According to hybrid DFT (HSE06), Li at an interstitial site paired with substitutional Al on the Hf site (Liᵢ–Al_Hf) in m-HfO₂ (remark: some electrons of Al_Hf–Li_i(-1) may be the host's own) has a binding energy (positive if they attract) (Al_Hf(-1) + Li_i(0) → Al_Hf–Li_i(-1)) of 0.92 eV.